Calculated properties

At the r2SCAN+rVV10 level, C$_{6}$H$_{10}$CdCl$_{4}$N$_{2}$ (P2$_{1}$/c) shows a hole DOS effective mass of 1.4 mₑ, an effective density of states at the valence band edge at 300 K of 4.2e+19 per cm³ and an energy offset between the first and second valence bands of 0.13 eV.
According to r2SCAN+rVV10 shifted to the HSE06 gap, RbCuTeBr$_{6}$ (C2) has a long-wavelength limit of the optical refractive index n$_{∞}$ of 2.23, an ε$_{inf}$ of 4.98, a n(589 nm) of 2.60, a birefringence Δn at long wavelengths of 0.157, a Δn(589 nm) of 0.450 and an E$_{onset}$ (direct absorption, α = 1/μm) of 2.38 eV.
According to r2SCAN meta-GGA, V$_{4}$CP$_{2}$ (P-62m) has a shear elastic modulus of 131 GPa, a Young's modulus of 329 GPa, a Poisson's coefficient ν of 0.25, a density ρ of 5.63 g/cm³, a hydrostatic bulk modulus of 221 GPa and a universal anisotropic index of 0.20.
At the r2SCAN meta-GGA level, Y$_{2}$PdN$_{2}$ (I4/mmm) shows an average volume of yttrium atoms by Bader partitioning of 13.1 Å3, an average volume of palladium atoms by Bader partitioning of 22.0 Å3 and an average volume of nitrogen atoms by Bader partitioning of 13.6 Å3.